Simulation summary

low-density a-InGaZnO4 model with ρ = 5.24 g·cm⁻³, In atom (neighbours O at 2.08, 2.10, 2.21, 2.23, 2.29 and 2.63 Å; nearest metal Zn at 2.89 Å), defect-free, quenched sample 1 / LAK ΔSCF on r2SCAN geometries (remark: not checked against measurements; a learned potential made the glass) / core-electron binding energy shift ΔCEBE of In 3d from the In mean in the defect-free film 0.48 eV